We ran DFT-r2SCAN on trigonal SrGaAtO6 (P-31c) and found that its n-type DOS effective mass is 0.68 m₀, its effective density of states at the conduction band edge at 300 K is 1.4e+19 cm⁻³, its energy of the next conduction band above the lowest one is 0.24 eV, its hole effective mass m_p* is 8.0 m₀, its hole density-of-states effective mass is 18 m₀ and its N_v at 300 K is 1.9e+21 cm⁻³.